Simulation summary

Formula  Symmetry  Theory  Hole effective mass along [100] [mₑ]  Hole effective mass along [001] [mₑ]
orthorhombic Y2Ba3O6  Pbam  DFT-r2SCAN  1.9  2.4